ωB97M-V//ωB97X-D3(BJ) gives the gas-phase dissociative electron attachment e⁻ + Ta(NEt2) → Ta⁻ + NEt2 (remark: not checked against measurements; an atom's spin-orbit lowering may be too small) a thermochemical threshold energy at 0 K of 3.58 eV.
rev-vdW-DF2 gives the Mg_Cu defect 3.5 Å beneath the Al-terminated (001) surface of θ-CuAl₂ a height of Mg above the clean surface's top atoms of -3.36 Å, a displacement of Mg from the lattice site of 0.11 Å, a distance from Mg to the nearest Cu of 2.48 Å, a distance from Mg to the nearest Al of 2.71 Å, a Bader charge of Mg of 1.41 e and a largest displacement of a host atom of 0.23 Å.
ωB97M-V//ωB97X-D3(BJ) gives the gas-phase dissociation HI⁻ (in loosely held pieces) → I + H⁻ (remark: not checked against measurements) a dissociation energy at 0 K of 2.32 eV.
optB88-vdW//r2SCAN+rVV10 predicts that the reaction MoCp2H2 → C10H11Mo* + H* (by C-H scission, with the H going to the surface's N; MoCp2H2 = bis(cyclopentadienyl)dihydridomolybdenum) on TiN (100), bare (1.16 nm² cell) (remark: r2SCAN+rVV10 missed its lab check on barriers; a higher saddle may lie on the way; crowded by its periodic images; the adsorbed molecule has a nearly broken bond) has an activation barrier (from the adsorbed state) of 1.30 eV.
PBEsol ΔSCF on r2SCAN+rVV10 geometries gives a Cl atom (bonded to 3 Cu of the surface; one of 2 alike) of reacted GeCl2 (split into Ge (on Cu) and 2 × Cl (on Cu)) on pristine Cu(111) (coverage 1.14 per nm²) (remark: its lab check passed, but had no case like this; other products may be lower) a core-level Cl 2p3/2 binding energy (from the Fermi level, calibrated to one measured line) of 198.37 eV.
transition-state theory on r2SCAN+rVV10 gives the reaction O-H* + AlEt3 → O-AlEt2* + C2H6 (first ligand exchange) on amorphous Ta₂O₅ surface with an OH density of 4.7 nm⁻² (1.27 nm² cell) (remark: this method missed its lab check on barriers; one patch of a glass that a learned potential made) a log10 of the rate constant of crossing the barrier in s⁻¹ (from the adsorbed state, 100 °C) of 8.8, a log10 of the rate constant of crossing the barrier in s⁻¹ (from the adsorbed state, 200 °C) of 9.4, a log10 of the rate constant of crossing the barrier in s⁻¹ (from the adsorbed state, 300 °C) of 9.7 and a log10 of the rate constant of crossing the barrier in s⁻¹ (from the adsorbed state, 400 °C) of 10.0.
r2SCAN gives ZrO₂ with the tetragonal P42/nmc structure (clamped to the polar phase's (011) plane at -2% biaxial strain, in its own lowest orientation) (remark: the same calculation in r2SCAN+rVV10 missed its lab check; functionals disagree widely) a mean static permittivity (at fixed strain) of 80.3, a static permittivity normal to the film (at fixed strain, with its fourfold axis in the film's plane) of 181.0, a lowest principal static permittivity (at fixed strain) of 18.3, a middle principal static permittivity (at fixed strain) of 41.7 and a highest principal static permittivity (at fixed strain) of 181.0.
r2SCAN ΔSCF on r2SCAN+rVV10 geometries predicts that a surface O atom (bonded to 4 Hf; 2.8 Å below the surface's top heavy atom; one of 6 alike) of hydroxylated monoclinic HfO2(-111), with 2.3 terminal OH and 2.3 bridging OH per nm² (remark: its lab check passed, but had no case like this) has a core-level O 1s binding energy (from the vacuum level, calibrated to one measured line) of 535.51 eV, a core-level O 1s binding-energy shift (relative to the substrate's own line) of 0.31 eV, an initial-state part of the O 1s shift (relative to the substrate's own line) of 0.17 eV and a final-state (screening) part of the O 1s shift (relative to the substrate's own line) of 0.14 eV.